HgNa<sub>2</sub>O<sub>2</sub> [I4/mmm, #139], interstitial O by HSE → charge-state transition level (1+/0) referenced to the VBM 0.04 eV, donor ionization energy (1+/0) 2.92 eV, acceptor ionization energy (0/1-) 1.69 eV, charge-state transition level (0/1-) under the CBM 1.27 eV, charge-state transition level (1-/2-) referenced to the VBM 2.33 eV, charge-state transition level (1-/2-) under the CBM 0.62 eV
TlCs [Fddd, #70], (010) surface, terminated by TlCs over Cs4Tl4 by r²SCAN → surface energy γ 0.29 J/m²
AlBa<sub>2</sub>SbO<sub>6</sub> [Fm-3m, #225], (100) surface, terminated by a half-occupied layer of Ba<sub>2</sub>O<sub>2</sub> over AlSbO<sub>4</sub>, from the bulk band edges by HSE → VBM depth below vacuum 5.24 eV
h-BN [P6<sub>3</sub>/mmc, #194], complex of a B-on-N antisite defect and a B-on-N antisite defect by PBE0 (remark: B_N(+1) may not be converged) → pairing energy (B<sub>N</sub><sup>0</sup> + B<sub>N</sub><sup>1+</sup> → (B<sub>N</sub>–B<sub>N</sub>)<sup>1+</sup>, positive means attraction) 3.36 eV